Calculated properties

Crystal & Space group & Case & Method & Remark & Result \\
\hline
rhodium (Rh) & Fm$\bar{3}$m & unsupported 1.14-nm-thick nanosheet with (100) faces, made, 6 atomic layers, with 6.9 H atoms/nm² adsorbed in an ordered layer on the top face & RPBE on rescaled r2SCAN geometries & - & DOS at E$_{F}$ per conductor atom 1.43 states/(eV atom) \\
rhodium aluminide (RhAl) & Pm$\bar{3}$m & unsupported 1.05-nm-thick nanosheet with (110) faces, made, 5 atomic layers & DFT-r2SCAN & - & electronic density of states at the Fermi energy, N(E$_{F}$) 0.324 states/(eV atom) \\
CoAl & Pm-3m & randomly placed Co atoms on Al sites, 6.1 per 100 lattice sites, or 12% of the Al sites, begun with parallel moments & LDA on PBEsol geometries & - & electronic density of states at the Fermi energy, N(E$_{F}$) 0.76 states/(eV atom) \\
cobalt disilicide (CoSi$_{2}$) & Fm$\bar{3}$m & unsupported 3.07-nm-thick nanosheet with (111) faces, made, 30 atomic layers, both faces Si-terminated and cut 0.77 Å above the next Co layer & PBEsol on rescaled r2SCAN geometries & - & electronic density of states at the Fermi energy, N(E$_{F}$) 0.426 states/(eV atom) \\
iridium (Ir) & Fm$\bar{3}$m & randomly distributed O interstitials, 2.9 per 100 lattice sites & r2SCAN on PBEsol geometries & - & electronic density of states at the Fermi energy, N(E$_{F}$) 0.86 states/(eV atom) \\
niobium disilicide (NbSi$_{2}$) & P6$_{2}$22 & Si lattice sites left vacant at random, 3.2 per 100 lattice sites, or 5% of the Si sites & LDA on PBEsol geometries & - & electronic density of states at the Fermi energy, N(E$_{F}$) 0.36 states/(eV atom) \\
NiSi2 & Fm-3m & randomly placed interstitial C atoms, 5.8 per 100 lattice sites & DFT-PBEsol & many defects may have changed form on relaxing; not fully relaxed & electronic density of states at the Fermi energy, N(E$_{F}$) 0.27 states/(eV atom) \\
nickel monoaluminide (NiAl) & Pm$\bar{3}$m & free-standing wire, 1.71 nm across and running along [100],, 56 atoms per repeat, as Al28Ni28 & DFT-r2SCAN & - & electronic density of states at the Fermi energy, N(E$_{F}$) 0.512 states/(eV atom) \\
titanium nitride (TiN) & Fm$\bar{3}$m & free-standing wire, 0.75 nm across and running along [110],, 14 atoms per repeat, as Ti7N7 & DFT-r2SCAN & magnetic here, unlike the bulk, perhaps spuriously & electronic density of states at the Fermi energy, N(E$_{F}$) 0.179 states/(eV atom) \\
cobalt (Co) & P6$_{3}$/mmc & free-standing wire, 0.61 nm across and running along [2$\bar{1}$$\bar{1}$0],, 7 atoms per repeat & DFT-PBEsol & a lower magnetic state may have been missed & electronic density of states at the Fermi energy, N(E$_{F}$) 1.59 states/(eV atom) \\
ruthenium aluminide (RuAl) & Pm$\bar{3}$m & chemical (antisite) disorder, long-range order parameter 0.91, where 1 is ordered and 0 random & r2SCAN on PBEsol geometries & run without spin, though such a defect may be magnetic & electronic density of states at the Fermi energy, N(E$_{F}$) 0.75 states/(eV atom); E − E$_{perfect}$ per atom 0.052 eV per atom \\
copper (Cu) & Fm$\bar{3}$m & free-standing wire, 0.61 nm across and running along [100],, 9 atoms per repeat & RPBE on rescaled r2SCAN geometries & - & electronic density of states at the Fermi energy, N(E$_{F}$) 0.641 states/(eV atom) \\
molybdenum (Mo) & Im$\bar{3}$m & unsupported 0.63-nm-thick nanosheet with (100) faces, made, 4 atomic layers, with 10.1 F atoms/nm² adsorbed in an ordered layer on the top face & PBEsol on rescaled r2SCAN geometries & - & DOS at E$_{F}$ per conductor atom 0.656 states/(eV atom) \\
Al & Fm-3m & free-standing 1.51 nm diameter [100] nanowire, 45 atoms per repeat & PBEsol on rescaled r2SCAN geometries & - & electronic density of states at the Fermi energy, N(E$_{F}$) 0.388 states/(eV atom) \\
platinum silicide (PtSi) & Pnma & free-standing wire, 0.57 nm across and running along [010],, 6 atoms per repeat, as Pt3Si3 & PBEsol + non-self-consistent spin-orbit coupling on rescaled r2SCAN geometries & run without spin, though it may be magnetic & electronic density of states at the Fermi energy, N(E$_{F}$) 0.842 states/(eV atom) \\
CoSi & P213 & free-standing 0.66 nm thick (100) film, 12 atomic layers, both faces Co/Si-terminated and cut 1.32 Å above the next Co/Si layer & PBEsol on rescaled r2SCAN geometries & functionals differ widely on its moments & electronic density of states at the Fermi energy, N(E$_{F}$) 0.809 states/(eV atom) \\
NbAs & I41md & free-standing 0.59 nm thick (001) film, 4 atomic layers, unlike faces with the top one Nb-terminated, with 8.3 Cl atoms/nm² adsorbed in an ordered layer on the top face & PBEsol on rescaled r2SCAN geometries & - & DOS at E$_{F}$ per conductor atom 0.704 states/(eV atom) \\
AlIr & Pm$\bar{3}$m & free-standing wire, 1.56 nm across and running along [111],, 74 atoms per repeat, as Al37Ir37 & PBEsol on rescaled r2SCAN geometries & - & electronic density of states at the Fermi energy, N(E$_{F}$) 0.410 states/(eV atom) \\
tungsten disilicide (WSi$_{2}$) & I4/mmm & free-standing wire, 0.57 nm across and running along [100],, 6 atoms per repeat, as W2Si4 & PBEsol on rescaled r2SCAN geometries & partly reconstructed from the ideal cut & electronic density of states at the Fermi energy, N(E$_{F}$) 0.376 states/(eV atom) \\
copper dialuminide (CuAl$_{2}$) & I4/mcm & randomly distributed N interstitials, 11.9 per 100 lattice sites & DFT-PBEsol & a cell changed shape, which a film might not allow & electronic density of states at the Fermi energy, N(E$_{F}$) 0.27 states/(eV atom) \\
a-Mo$_{35}$Al$_{65}$ & - & melt-quenched & LDA on PBEsol geometries & a learned potential made the glass & Fermi-level density of states 0.49 states/(eV atom) \\
Al$_{3}$Ru$_{2}$ & I4/mmm & chemical (antisite) disorder, long-range order parameter 0.50, where 1 is ordered and 0 random & r2SCAN on PBEsol geometries & run without spin, though such a defect may be magnetic; a cell changed shape, which a film might not allow & electronic density of states at the Fermi energy, N(E$_{F}$) 0.46 states/(eV atom); E − E$_{perfect}$ per atom 0.297 eV per atom \\
titanium monosilicide (TiSi) & Pnma & randomly distributed O interstitials, 6.2 per 100 lattice sites & r2SCAN on PBEsol geometries & - & electronic density of states at the Fermi energy, N(E$_{F}$) 0.36 states/(eV atom) \\
RhSi & Pnma & free-standing 0.58 nm diameter [010] nanowire, 6 atoms per repeat, as Rh3Si3 & PBEsol + non-self-consistent spin-orbit coupling on rescaled r2SCAN geometries & - & electronic density of states at the Fermi energy, N(E$_{F}$) 0.553 states/(eV atom) \\
titanium (Ti) & P6$_{3}$/mmc & Al randomly substituted for Ti, 12.0 per 100 lattice sites & r2SCAN on PBEsol geometries & - & electronic density of states at the Fermi energy, N(E$_{F}$) 0.83 states/(eV atom) \\
MoSi2 & I4/mmm & free-standing 1.19 nm thick (101) film, 12 atomic layers, both faces Si-terminated and cut 0.99 Å above the next Mo layer & DFT-r2SCAN & - & electronic density of states at the Fermi energy, N(E$_{F}$) 0.413 states/(eV atom) \\
palladium silicide (Pd$_{2}$Si) & P$\bar{6}$2m & free-standing wire, 0.58 nm across and running along [2$\bar{1}$$\bar{1}$0],, 12 atoms per repeat, as Pd8Si4 & PBEsol on rescaled r2SCAN geometries & partly reconstructed from the ideal cut & smeared DOS at E$_{F}$ (Fermi level inside the gap) 0.691 states/(eV atom) \\
AlCu & C2/m & Cu lattice sites left vacant at random, 3.0 per 100 lattice sites, or 6% of the Cu sites & r2SCAN on PBEsol geometries & - & electronic density of states at the Fermi energy, N(E$_{F}$) 0.22 states/(eV atom) \\
trititanium aluminide (Ti$_{3}$Al) & P6$_{3}$/mmc & Al randomly substituted for Ti, 6.2 per 100 lattice sites, or 8% of the Ti sites & LDA on PBEsol geometries & - & electronic density of states at the Fermi energy, N(E$_{F}$) 0.75 states/(eV atom) \\
NiSi & Pnma & free-standing 1.26 nm diameter [001] nanowire, 58 atoms per repeat, as Ni29Si29 & DFT-r2SCAN & partly reconstructed from the ideal cut & electronic density of states at the Fermi energy, N(E$_{F}$) 0.364 states/(eV atom) \\
a-Ru$_{80}$N$_{20}$ & - & melt-quenched & r2SCAN on PBEsol geometries & a learned potential made the glass & Fermi-level density of states 0.83 states/(eV atom) \\
platinum (Pt) & Fm$\bar{3}$m & free-standing wire, 0.63 nm across and running along [100],, 8 atoms per repeat & RPBE on rescaled PBEsol geometries & - & electronic density of states at the Fermi energy, N(E$_{F}$) 2.33 states/(eV atom) \\